Computed values

Formula & Case & Method & Remark & Result \\
\hline
amorphous Si3N4 with 4.3 NH2 and 4.3 NH per nm² & reaction N-H* + SiHCl3 → N-SiHCl2* + HCl, 1.16 nm² cell & HSE06-D3(BJ)//r2SCAN+rVV10 & r2SCAN+rVV10 missed its lab check on barriers; includes a surface proton's move; its edge-sharing tetrahedra may be unusually reactive; one patch of a glass that a learned potential made; the slab has a lower form & reaction barrier from the adsorbed state 0.57 eV \\
amorphous phase of MgAl$_2$O$_4$ & reaction Mg-O + H2O → Mg-OH + H-O of one molecule with one Mg-O bond, averaged over 3 representative bonds & rev-vdW-DF2 on r2SCAN+rVV10 geometries & barely checked against measurements; a learned potential made the glass; probably about 0.2 eV too low, to judge by coupled cluster on molecules; the search is unsure in glasses with a metal; at some sites the attacked bond doesn't fully break & E$_{TS}$ (vs. free gas + empty glass) 1.38 eV \\
amorphous In-Ga-Zn oxide (In:Ga:Zn = 2:1:2) & O atom (bonded to 3 In; 1.64 Å from the defect) at interstitial H (charge +1; as a hydroxyl; nearest metals In at 2.6 Å, Zn at 2.7 Å, In at 2.7 Å, In at 2.7 Å and In at 2.8 Å) & DFT-r2SCAN & such values missed their lab check; a learned potential made the glass; the sign means little, as η is near 1 & ¹⁷O quadrupolar coupling constant C_Q 4.39 MHz; quadrupolar asymmetry parameter η$_Q$ 0.97 \\
OH-terminated amorphous Ta$_2$O$_5$ (4.7 OH nm⁻²) & tricarbonyl(trimethylenemethane)ruthenium adsorbed on a full inhibitor layer of acetic acid (bound by AcOH + OH* → C2H3O2* + H2O; 3.9 per nm²), 1.27 nm² supercell & transition-state theory on HSE06-D3(BJ)//r2SCAN+rVV10 & not checked against measurements; one patch of a glass that a learned potential made; the slab has a lower form; with estimated vibrations & Arrhenius E$_{des}$ for intact molecular desorption at 250 °C 0.78 eV; log10 of the rate coefficient for molecular desorption in s⁻¹ at 150 °C 8.3; log10 of the rate coefficient for molecular desorption in s⁻¹ at 250 °C 10.1; log10 of the rate coefficient for molecular desorption in s⁻¹ at 350 °C 11.3 \\
CH$_3$CH/Rh(211) adsorption system & - & optB88-vdW//rev-vdW-DF2 & the same calculation in rev-vdW-DF2 missed its lab check & ΔE$_{form}$ (ref. CH$_4$(g) and H$_2$(g)) 0.94 eV \\
O DB with three Hf back bonds near the amorphous HfO$_2$/monolayer WS$_2$ interface & 1.4 Å into the amorphous HfO2 from interface 2, total charge 0, reaction: O-H + H′2 → O-H′ + HH′ & RPBE & one path at one site in one model; not checked against measurements & initial-state energy E$_{IS}$ referenced to the isolated neutral passivated dangling bond and H$_2$(g) 0.87 eV; FS energy vs. lone neutral passivated center and H$_2$(g) 0.87 eV \\
loss of one H atom from adsorbed CH$_3$C(CH$_2$)OH to the Cu(111) surface, leaving CH$_2$C(CH$_2$)OH* and H* & - & harmonic transition-state theory on RPBE//rev-vdW-DF2 & the reactant is unbound in this method, so this means little & 200 °C forward rate constant, log10(k/s⁻¹) -1.2; 300 °C forward rate constant, log10(k/s⁻¹) 1.1; 400 °C forward rate constant, log10(k/s⁻¹) 2.8 \\
a-Si:H with C_H = 10 at.% (simulation cell: H$_{12}$Si$_{108}$) & one Ne atom, guest in the ring of 8 Si forming one cell's bottleneck, centered 2.29 Å from the nearest atom of the guest-free glass, with a closest Ne–Si contact of 2.47 Å & transition-state theory on r2SCAN+rVV10 & not checked against measurements; a learned potential made the glass; uncertain by an order of magnitude or more; a real film may be far more permeable & decadic logarithm of the gas permeability coefficient in mol·m⁻¹·s⁻¹·Pa⁻¹ for that cell at infinite dilution and 25 °C -49.9; decadic logarithm of the gas permeability coefficient in mol·m⁻¹·s⁻¹·Pa⁻¹ for that cell at infinite dilution and 200 °C -36.7; decadic logarithm of the gas permeability coefficient in mol·m⁻¹·s⁻¹·Pa⁻¹ for that cell at infinite dilution and 400 °C -30.0 \\
gaseous SbO2⁺ & cation of: antimony dioxide & ωB97M-V//ωB97X-D3(BJ) & a ground state's spin is unsure & spin multiplicity of the ground state 3 \\
h-boron nitride & Mg interstitial, μ$_i$ = μ$_i$(pure element) for every species & r2SCAN+rVV10 with HSE06 band edges & a lower state may be missing; an unsure finite-size correction; not checked against measurements & formation energy ΔE$_f$ with the Fermi level at the center of the bandgap 2.73 eV; stable charge state q at midgap E$_F$ 2 e \\
HfO$_2$($\bar{1}$11) (monoclinic, hydroxylated, 2.3 terminal OH nm⁻² + 2.3 bridging OH nm⁻²) & C atom (bonded to 3 H and N; one of 3 alike) of intact adsorbed Hf(NEtMe)4, adsorbed at an areal density of 0.76/nm² & PBEsol ΔSCF on r2SCAN+rVV10 geometries & its lab check passed, but had no case like this & C 1s XPS peak position on a binding-energy scale zeroed at the adsorbate-free surface's vacuum level and calibrated with one measured line 290.22 eV \\
amorphous In-Ga-Zn-O (In:Ga:Zn = 2:1:1) & Ga atom (with a share of the trapped electrons; neighbours O at 1.89, 2.01 and 2.06 Å; nearest metal Ga at 2.63 Å; 1.43 Å from the defect) at an O vacancy (charge 0; the missing O was bonded to 2 Ga and 1 Zn; nearest metals Ga at 1.4 Å, Ga at 1.5 Å, Zn at 2.1 Å, Ga at 2.8 Å and Ga at 3.7 Å) & DFT-r2SCAN & not checked against measurements; a learned potential made the glass; with the core hole its sign may differ & Ga 1s BE shift (initial state only) vs. mean Ga BE of the defect-free film 0.52 eV; initial-state Ga 1s core-level shift (CLS) from the same atom's binding energy in the pristine structure 0.23 eV \\
amorphous-Al$_2$O$_3$/bixbyite-In$_2$O$_3$(001) stack & interstitial H (charge +1; 4.2 Å into the amorphous Al2O3 from the interface; nearest its centre are H at 0.0 Å, O at 1.0 Å and O at 2.2 Å) in a stack & PBEsol on HSE06 geometries & atoms' shifts narrowly missed their lab check; one small model of the interface; includes a wider rearrangement of the stack & defect-induced initial-state Al 2p core-level shift for one atom 3.3 Å from the defect center 0.19 eV; defect-induced initial-state O 1s core-level shift for one atom 3.3 Å from the defect center -0.11 eV; defect-induced initial-state Al 2p core-level shift for one atom 3.4 Å from the defect center 0.55 eV \\
SiH$_2$CH$_2$CHCH$_2$* → SiHCH$_2$CHCH$_2$* + H* on Co/Si-terminated CoSi(100) & - & harmonic transition-state theory on rev-vdW-DF2 & this method missed its lab check on barriers & 200 °C forward rate constant, log10(k/s⁻¹) 10.9; 300 °C forward rate constant, log10(k/s⁻¹) 11.4; 400 °C forward rate constant, log10(k/s⁻¹) 11.7 \\
the first intermediate in the aqueous cleavage of the Ge-Ge bond of Ge(GeH3)(OH)2-GeH3 (a cluster model of germanium) by H2F3⁻ & 3 further explicit waters, etchant at 1 mol/L, associative path; at this point: adduct & ωB97M-V/SMD//B3LYP-D4 & - & Ge-Ge WBO (bond to leaving group) 0.94; central Ge atomic charge (IAO) 0.93 e; leaving Ge atom charge (IAO) 0.27 e; Wiberg bond index of the newly formed Ge–F bond 0.34 \\
OH-terminated amorphous Al$_2$O$_3$ (7.2 OH nm⁻²) & methanethiol adsorbed, A = 1.11 nm², P = 10 Pa & transition-state theory on optB88-vdW//r2SCAN+rVV10 & not checked against measurements; one patch of a glass that a learned potential made; the slab has a lower form & log10 of the equilibrium fractional coverage by the intact molecule at 250 °C, ignoring reactions -5.2 \\